rev-vdW-DF2 predicts that Ta(N(CH3)2)4 adsorbed on N-terminated ε-TaN(10-11) has a d_min(Ta–N), adsorbate Ta to surface N of 2.49 Å, a shortest adsorbate-surface Ta-Ta bond length of 3.07 Å, a d_min(N–Ta), adsorbate N to surface Ta of 2.15 Å, a longest intra-adsorbate Ta-N bond length of 2.46 Å and a longest intra-adsorbate C-N bond length of 1.49 Å.